First-principles data

Compound  Space group  Case  Method  Remark  Result
amorphous InGaZnO4 (cooled at 270 K/ps)  -  O atom (bonded to 1 In, 1 Ga and 2 Zn at 1.88 to 2.39 Å), defect-free, quenched sample 5  r2SCAN with semicore states  such values missed their lab check; a learned potential made the glass  NQCC C_Q for ¹⁷O -1.12 MHz
SiC  F-43m, cubic  interstitial Li at the (110) antiphase boundary, after in-plane rigid-body translation from the ideal configuration, in the +1 charge state  HSE06 on r2SCAN geometries  not checked against measurements  defect–fault interaction energy at the energetically preferred fault site, negative if attractive 0.390 eV; ΔE_seg (most favorable site near the fault, negative = segregation favored) -0.035 eV
BP  F-43m, cubic  screw-oriented perfect dislocation, Burgers vector 1/2⟨110⟩, line along ⟨110⟩, core structure: shuffle set, in the middle of a six-membered ring, dipole array with cores 16 Å apart  DFT-r2SCAN  the same calculation in HSE06 missed its lab check  energy of the highest occupied state above the bulk valence band maximum, for a bulk band gap of 1.42 eV 0.19 eV; lowest unoccupied state above the bulk valence band maximum, for a bulk band gap of 1.42 eV 0.95 eV
amorphous In-Ga-Zn oxide (In:Ga:Zn = 1:1:2)  -  Zn atom (bonded to 4 O; 2.85 Å from the defect) at an O vacancy (charge 0; the missing O was bonded to 1 In and 2 Zn; nearest metals In at 1.8 Å, Zn at 1.8 Å, Zn at 2.2 Å, Zn at 2.8 Å and In at 3.4 Å)  DFT-r2SCAN  not checked against measurements; a learned potential made the glass; with the core hole its sign may differ  Zn 1s binding energy shift in the initial-state approximation, relative to the Zn mean in the pristine film 0.05 eV; initial-state chemical shift of the Zn 1s XPS binding energy from the same atom's defect-free value 0.18 eV
HONO → NO + OH (gas phase)  -  parent molecule: nitrous acid  r2SCAN-D4//ωB97X-D3(BJ)  not checked against measurements  bond cleavage energy at 0 K 2.13 eV
short-circuited CoSi2(111)/wz-Al0.67Sc0.33N(0001)/CoSi2(111) heterostructure with each electrode terminated by its Si plane  -  8 cation planes thick, ordered alloy with zigzag chains of the rarer cation, fluorite-type CoSi2 strained to fit the film, abrupt single-domain model  RPBE on r2SCAN+rVV10 geometries  the same calculation in r2SCAN+rVV10 missed its lab check; an electrode reconstructed; includes any change in the interface's bonding  Φn(P away from electrode) − Φn(P toward electrode) -0.16 eV
splitting of Si(OH)F2–CH3 (a cluster mimicking low-k organosilica) at the Si–C bond by F⁻ in water  -  explicit solvation by 3 further H2O, 1 mol dm⁻³ etchant, by an associative mechanism  ωB97M-V/SMD//B3LYP-D4  this method missed its lab check  ΔG‡ at 25 °C (maximum rise in G from the reactants or any prior minimum) 151.5 kJ mol⁻¹; log10 of the per-bond transition state theory rate in s⁻¹ at 25 °C in 1 M etchant -13.7; log_10 of the per-bond second-order Eyring rate constant (M⁻¹ s⁻¹) at 25 °C in the dilute limit -13.7
the reaction CO* → C* + O* on Mo(110) precovered with 10.7 O per nm²  -  1.12 nm² cell  harmonic transition-state theory on r2SCAN+rVV10//rev-vdW-DF2  the same calculation in rev-vdW-DF2 missed its lab check on clean surfaces' barriers; the layer has a lower arrangement that the search missed; the layer rearranges into a higher form than its reference, and a lower one may exist; any barrier to entering the layer is left out  log₁₀ of the reaction probability per gas-surface collision at 300 °C, without blocking by the layer 0.0
amorphous In-Ga-Zn oxide (In:Ga:Zn = 2:3:1)  -  Ga atom (neighbours O at 1.83, 1.83 and 1.94 Å; nearest metal Ga at 2.75 Å; 1.85 Å from the defect) with the most spin in its sphere at an O vacancy (charge +1; the missing O was bonded to 2 Ga and 1 Zn; nearest metals Ga at 1.8 Å, Ga at 1.8 Å, Zn at 2.7 Å, Ga at 3.5 Å and Zn at 3.5 Å)  DFT-r2SCAN  a learned potential made the glass; this form is never the stable one in HSE06  s-like net spin within the atom's PAW radius 0.045 electrons; p-electron spin moment of the atom within its PAW sphere 0.089 electrons; d spin density integrated over the atom's PAW sphere 0.016 electrons
gas-phase dissociative electron attachment e⁻ + BMe2(NHMe) → BMe(NHMe) + CH3⁻  -  -  r2SCAN-D4//ωB97X-D3(BJ)  not checked against measurements  reaction threshold energy from thermochemistry at 0 K 4.15 eV
bare Pt(111)  -  one impact of a neutral 4 eV Xe atom, incident at 45° from the normal, on a line that passes 0.44 Å from Pt at the top and 1.89 Å from Pt at the top, slab at 0 K, depths below the host's highest atom, negative above it  r2SCAN molecular dynamics  one trajectory, not a mean  depth coordinate of the projectile at time 1.3 fs -4.21 Å; depth coordinate of the projectile at time 27.2 fs -3.76 Å; depth coordinate of the projectile at time 53.6 fs -3.29 Å; depth coordinate of the projectile at time 80.1 fs -2.83 Å; depth coordinate of the projectile at time 107.5 fs -2.39 Å; depth coordinate of the projectile at time 137.4 fs -2.07 Å
wurtzite GaN  P63mc  Li on Ga's site next to a vacancy of N, net spin 1 μB at charge 0 and 0 μB at charge -1, in a metastable form at charge -1  DD-r2SCAN  one charge is never the lowest (negative U); from an extrapolated curve; such barriers missed their lab check, and real ones can be far lower  classical hole-capture energy barrier from the crossing of the configuration-coordinate curves, initial charge -1 0.12 eV
W((CH3)3CN)2 adsorbed on W(110)  -  -  rev-vdW-DF2  this method missed its lab check  E_form using solid W and CH4, NH3 and H2 gases as references 3.14 eV
bare Ru(0001) surface  -  Ta atom (bonded to 5 Cl, and to 3 Ru of the surface) of intact adsorbed TaCl5, adsorbate coverage of 0.99 per nm²  RPBE ΔSCF on r2SCAN+rVV10 geometries  not checked against measurements; less sure for a transition metal in a compound  ΔBE(Ta 4f7/2) vs. Ta bonded to 5 Cl in gas-phase TaCl5, after adding the work function Φ of the adsorbate-free surface -4.58 eV
MoSi2(s) formation via MoBr4(g) + 4 SiH3N(CH3)2(g) → MoSi2(s) + 4 HN(CH3)2(g) + 2 SiBr2(g) + 4 H2(g)  -  -  r2SCAN+rVV10//rev-vdW-DF2  this method missed its lab check, putting depositions too far uphill  ΔE_elec of reaction 0.53 eV; reaction free energy ΔG(T = 200 °C, pi = 1 bar for each gas) -2.23 eV; reaction free energy ΔG(T = 300 °C, pi = 1 bar for each gas) -2.80 eV; reaction free energy ΔG(T = 400 °C, pi = 1 bar for each gas) -3.38 eV
Cl_Se + V_Se pair on opposite faces of a free-standing 2H-WSe2 monolayer  -  -  dielectric-dependent range-separated hybrid r2SCAN  such values missed their lab check  charge-state transition level (0/+) referenced to the VBM 1.01 eV; donor ionization energy (0/+) 1.57 eV; defect level ε(+1/0) with respect to the vacuum level -4.76 eV; acceptor ionization energy (-/0) 2.01 eV; charge-state transition level (-/0) under the CBM 0.56 eV; defect level ε(0/-1) with respect to the vacuum level -3.75 eV